DFT (LDA) gives rhombohedral In2CrAlO6 (No. 146) a compression modulus of 200 GPa.
PET-MAD-S 1.6 (machine-learned potential) gives La5TlSe3S (Cm) a compression modulus of 67 GPa.
PET-MAD-S 1.6 (machine-learned potential) predicts that tetragonal IrRhGe4 (No. 141) has a compression modulus of 133 GPa.
DFT (PBEsol) gives tetragonal Ta2Ru3IrAl2 (No. 99) a compression modulus of 249 GPa.
PET-OMat-S (machine-learned potential) gives monoclinic Ta10W (No. 12) a compression modulus of 191 GPa.
MACE-MPA-0 (machine-learned potential) predicts that CoNiAl6 (R3m) has a compression modulus of 107 GPa.
hybrid DFT (HSE06) predicts that monoclinic Ba4AgAuO4F2 (No. 12) has a compression modulus of 48 GPa.
DFT (PBEsol) predicts that orthorhombic ZnGeSbP (No. 24) has a compression modulus of 64 GPa.
MACE-MPA-0 (machine-learned potential) gives ZrCoGa2 (Cmcm) a compression modulus of 134 GPa.
PET-OMat-S+D3(BJ) (machine-learned potential) gives AlGaGe2Se2 (P2/m) a compression modulus of 36 GPa.
PET-OMat-S (machine-learned potential) predicts that trigonal PtSbSe (No. 156) has a compression modulus of 73 GPa.
DFT (PBEsol) gives tetragonal Nb2Ni (No. 140) a compression modulus of 208 GPa.